Simulation summary

ωB97M-V/C-PCM//B3LYP-D4 predicts that the aqueous cleavage of the Si-N bond of SiF3-N(CH3)2 (a cluster model of SiCN) by HF (3 further explicit waters, etchant at 1 mol/L, associative path) (remark: this method missed its lab check; the change with temperature is unreliable; rough, as its top isn't a saddle; ωB97M-V's Si-N barriers are far below those from measured etch rates) has a log10 of the Eyring rate per bond in s⁻¹ (80 °C, 1 mol/L of etchant) of 3.6.
LC-ωPBE-D3(BJ)/SMD//B3LYP-D4 predicts that H3O⁺-accompanied HF cleavage of the Si-N bond of SiF2-NH in the SiF2NH(SiH2NH) ring (aq, silicon nitride cluster) (3 additional explicit water molecules, 1 M preassociated etchant, associative pathway) (remark: this method missed its lab check; the change with temperature is unreliable; rough, as its top isn't a saddle; ωB97M-V's Si-N barriers are far below those from measured etch rates) has a log10 of the Eyring rate per bond in s⁻¹ (80 °C, 1 mol/L of preassociated etchant) of 7.0.
PBE0-D3(BJ)/SMD//B3LYP-D4 predicts that the aqueous cleavage of the Si-O bond of Si(OH)2-O in the ring Si(OH)2O(SiH2O)2 (a cluster model of strained SiO2) by HO2⁻ (keeping its O-O bond) (associative pathway, 3 additional explicit waters, etchant concentration 1 mol/L) (remark: this method missed its lab check; the change with temperature is unreliable) has a log10 of the Eyring rate per bond in s⁻¹ (80 °C, 1 mol/L of etchant) of 4.0.
PBE0-D3(BJ)/SMD//B3LYP-D4 predicts that the oxidation of the Si–H bond in the silicon cluster model Si(SiH3)3–H by aqueous H2O2 (microsolvated by 2 additional H2O, c(etchant) = 1 mol/L, oxidation in multiple steps) (remark: this method missed its lab check; the change with temperature is unreliable) has a log10 of the Eyring rate per bond in s⁻¹ (80 °C, 1 mol/L of etchant) of -7.7.
DLPNO-CCSD(T)/CBS//B3LYP-D4 plus ωB97M-V/SMD solvation gives Ge-F cleavage by HF(aq) in Ge(OH)3-F (associative pathway, 3 additional explicit waters, etchant concentration 1 mol/L) (remark: this method missed its lab check; the change with temperature is unreliable) a log10 of the Eyring rate per bond in s⁻¹ (80 °C, 1 mol/L of etchant) of 5.9.
r2SCAN-D4/SMD//B3LYP-D4 predicts that OH⁻-mediated Sc–N bond scission in the ScN model cluster Sc(OH)F(H2O)-NHSc(OH)2(H2O) in water (microsolvated by 3 additional H2O, c(etchant) = 1 mol/L, bond hydrolysis) (remark: this method missed its lab check; the change with temperature is unreliable; the metal has fewer neighbors than in many solids, so may react far more easily than its film; the metal may hold too few waters; ωB97M-V's barriers on metals are below measured ones; forms with a further bridge, which can be much lower, were left out) has a log10 of the Eyring rate per bond in s⁻¹ (80 °C, 1 mol/L of etchant) of 6.6.
r2SCAN-D4/SMD//B3LYP-D4 gives NH3-assisted hydrolysis of the Si–Ge bond in the SiGe cluster model Si(OH)3-GeH3 in aqueous solution (associative pathway, 3 additional explicit waters, etchant concentration 1 mol/L) (remark: this method missed its lab check; the change with temperature is unreliable; ωB97M-V's barriers for Ge and SiGe are far above those from measured etch rates) a log10 of the Eyring rate per bond in s⁻¹ (80 °C, 1 mol/L of etchant) of 2.7.
PBE0-D3(BJ)/SMD//B3LYP-D4 predicts that the aqueous oxidation of the Ge-H bond of GeH2(SiH3)-H (a cluster model of SiGe) by H2O2 with NH3 (3 further explicit waters, etchant at 1 mol/L, its parts already together, one-step oxidation) (remark: this method missed its lab check; the change with temperature is unreliable; B3LYP-D4 and ωB97M-V disagree, so the saddle may be misplaced; ωB97M-V's barriers for Ge and SiGe are far above those from measured etch rates) has a log10 of the Eyring rate per bond in s⁻¹ (80 °C, 1 mol/L of preassociated etchant) of -8.1.
ωB97M-V/C-PCM//B3LYP-D4 predicts that HF-mediated Al–N bond scission in the AlN model cluster AlCl2(H2O)-NH2 in water (3 added explicit waters, c(etchant) = 1 mol/L, via initial addition of the new group to the metal) (remark: this method missed its lab check; the change with temperature is unreliable; the metal has fewer neighbors than in many solids, so may react far more easily than its film; the metal may hold too few waters; ωB97M-V's barriers on metals are below measured ones) has a log10 of the Eyring rate per bond in s⁻¹ (80 °C, 1 mol/L of etchant) of 3.8.
LC-ωPBE-D3(BJ)/SMD//B3LYP-D4 predicts that the aqueous cleavage of the Ge-Ge bond of Ge(OGeH3)2(GeH3)-GeH3 (a cluster model of germanium under its native oxide) by HF2⁻ (3 further explicit waters, etchant at 1 mol/L, direct path with no adduct) (remark: this method missed its lab check; the change with temperature is unreliable; ωB97M-V's barriers for Ge and SiGe are far above those from measured etch rates) has a log10 of the Eyring rate per bond in s⁻¹ (80 °C, 1 mol/L of etchant) of -9.6.
ωB97M-V/C-PCM//B3LYP-D4 predicts that the aqueous oxidation of the Si-As bond of SiH2(OH)-AsH2 (a cluster model of arsenic-doped silicon) by ClO⁻ (3 further explicit waters, etchant at 1 mol/L, one-step oxidation) (remark: this method missed its lab check; the change with temperature is unreliable; only the oxidant's O transfer was searched, and its Cl transfer may be much faster) has a log10 of the Eyring rate per bond in s⁻¹ (80 °C, 1 mol/L of etchant) of 6.2.
r2SCAN-D4/SMD//B3LYP-D4 gives cleavage of the boron–nitrogen bond of B(NH2)(OH)-NHB(NH2)2, a cluster model of BN, by water in aqueous solution (3 additional explicit water molecules, pure water, associative mechanism) (remark: this method missed its lab check; the change with temperature is unreliable) a log10 of the Eyring rate per bond in s⁻¹ (80 °C, in pure water) of 1.2 and a log10 of the Eyring rate per bond in s⁻¹ (160 °C, in pure water) of 1.7.
ωB97M-V/C-PCM//B3LYP-D4 gives HF2⁻-mediated In–O bond scission in the In2O3 model cluster In(OH)F(H2O)-OIn(OH)2(H2O) in water (3 added explicit waters, c(etchant) = 1 mol/L, via initial addition of the new group to the metal) (remark: this method missed its lab check; the change with temperature is unreliable; the metal has fewer neighbors than in many solids, so may react far more easily than its film; the metal may hold too few waters; ωB97M-V's barriers on metals are below measured ones; forms with a further bridge, which can be much lower, were left out) a log10 of the Eyring rate per bond in s⁻¹ (80 °C, 1 mol/L of etchant) of 5.8.
ωB97M-V/C-PCM//B3LYP-D4 predicts that the aqueous-phase scission of the Si-O linkage by HF in the Si(CH3)F2-OSiH3 cluster representing a low-κ SiCOH dielectric (associative pathway, 3 additional explicit waters, etchant concentration 1 mol/L) (remark: this method missed its lab check; the change with temperature is unreliable) has a log10 of the Eyring rate per bond in s⁻¹ (80 °C, 1 mol/L of etchant) of 2.2.
PBE0-D3(BJ)/SMD//B3LYP-D4 gives OH⁻-mediated Ge–Si bond scission in the SiGe model cluster GeH(SiH3)F-SiH3 in water (associative pathway, 3 additional explicit waters, etchant concentration 1 mol/L) (remark: this method missed its lab check; the change with temperature is unreliable; ωB97M-V's barriers for Ge and SiGe are far above those from measured etch rates) a log10 of the Eyring rate per bond in s⁻¹ (80 °C, 1 mol/L of etchant) of -3.6.
ωB97M-V/C-PCM//B3LYP-D4 gives the aqueous cleavage of the In-O bond of InF2(H2O)-OIn(OH)2(H2O) (a cluster model of In2O3) by F⁻ (3 further explicit waters, etchant at 1 mol/L, a path on which the metal first binds the new group) (remark: this method missed its lab check; the metal has fewer neighbors than in many solids, so may react far more easily than its film; the metal may hold too few waters; ωB97M-V's barriers on metals are below measured ones; forms with a further bridge, which can be much lower, were left out) a log10 of the Eyring rate per bond in s⁻¹ (25 °C, 1 mol/L of etchant) of 2.4.
PBE0-D3(BJ)/SMD//B3LYP-D4 predicts that the breaking of the Al-O bond by HBr(aq) in aluminum silicate modeled as the cluster Al(OH)2(H2O)-OSi(OH)3 (via initial addition of the incoming ligand to the metal, 1 M etchant as a preformed complex, 3 added explicit waters) (remark: this method missed its lab check; the change with temperature is unreliable; the metal has fewer neighbors than in many solids, so may react far more easily than its film; the metal may hold too few waters; ωB97M-V's barriers on metals are below measured ones; forms with a further bridge, which can be much lower, were left out) has a log10 of the Eyring rate per bond in s⁻¹ (80 °C, 1 mol/L of preassociated etchant) of 4.5.
PBE0-D3(BJ)/SMD//B3LYP-D4 gives the aqueous cleavage of the Si-Sb bond of Si(OH)3-SbH2 (a cluster model of antimony-doped silicon) by HF (associative pathway, 3 additional explicit waters, etchant concentration 1 mol/L) (remark: this method missed its lab check; the change with temperature is unreliable) a log10 of the Eyring rate per bond in s⁻¹ (80 °C, 1 mol/L of etchant) of 3.2.
ωB97M-V/C-PCM//B3LYP-D4 gives F⁻-induced Si–Si bond breaking in water at a SiF2-Si edge position of the H-passivated Si10 cage mimicking Si(100) (associative pathway, 3 additional explicit waters, etchant concentration 1 mol/L) (remark: this method missed its lab check) a log10 of the Eyring rate per bond in s⁻¹ (25 °C, 1 mol/L of etchant) of 6.1.
PBE0-D3(BJ)/SMD//B3LYP-D4 gives the aqueous cleavage of the Ge-N bond of Ge(OH)3-NHGeH3 (a cluster model of germanium oxynitride) by water (3 further explicit waters, in pure water, associative path) (remark: this method missed its lab check; the change with temperature is unreliable) a log10 of the Eyring rate per bond in s⁻¹ (80 °C, in pure water) of 4.0 and a log10 of the Eyring rate per bond in s⁻¹ (160 °C, in pure water) of 3.9.
PBE0-D3(BJ)/SMD//B3LYP-D4 predicts that Si-O scission by HF(aq) + H3O⁺(aq) in SiF3-OGa(OH)2(H2O) (Ga silicate cluster) (3 additional explicit water molecules, 1 M preassociated etchant, associative pathway) (remark: this method missed its lab check; the change with temperature is unreliable; the metal has fewer neighbors than in many solids, so may react far more easily than its film; the metal may hold too few waters; forms with a further bridge, which can be much lower, were left out) has a log10 of the Eyring rate per bond in s⁻¹ (80 °C, 1 mol/L of preassociated etchant) of 6.9.
PBE0-D3(BJ)/SMD//B3LYP-D4 gives the etch reaction of GeH(GeH3)2-GeH3 with N(CH3)4⁺/OH⁻ (germanium cluster model, Ge-Ge bond breaking, aqueous) (direct mechanism with no adduct intermediate, 3 additional explicit waters, preformed etchant complex at 1 mol/L) (remark: this method missed its lab check; the change with temperature is unreliable; ωB97M-V's barriers for Ge and SiGe are far above those from measured etch rates) a log10 of the Eyring rate per bond in s⁻¹ (80 °C, 1 mol/L of preassociated etchant) of -3.6.
r2SCAN-D4/SMD//B3LYP-D4 gives the aqueous cleavage of the W-N bond of WO2(OH)-NHWO2OH (a cluster model of the oxidised surface of a nitride of W) by HCl (3 further explicit waters, etchant at 1 mol/L, its parts already together, a path on which the metal first binds the new group) (remark: this method missed its lab check; the change with temperature is unreliable; the metal has fewer neighbors than in many solids, so may react far more easily than its film; the metal may hold too few waters; ωB97M-V's barriers on metals are below measured ones; forms with a further bridge, which can be much lower, were left out) a log10 of the Eyring rate per bond in s⁻¹ (80 °C, 1 mol/L of preassociated etchant) of 9.8.
PBE0-D3(BJ)/SMD//B3LYP-D4 gives H2PO4⁻-mediated In–O bond scission in the In2O3 model cluster In(OH)2(H2O)-OIn(OH)2(H2O) in water (3 added explicit waters, c(etchant) = 1 mol/L, via initial addition of the new group to the metal) (remark: this method missed its lab check; the change with temperature is unreliable; the metal has fewer neighbors than in many solids, so may react far more easily than its film; the metal may hold too few waters; ωB97M-V's barriers on metals are below measured ones; forms with a further bridge, which can be much lower, were left out) a log10 of the Eyring rate per bond in s⁻¹ (80 °C, 1 mol/L of etchant) of 6.9 and a log10 of the Eyring rate per bond in s⁻¹ (160 °C, 1 mol/L of etchant) of 7.9.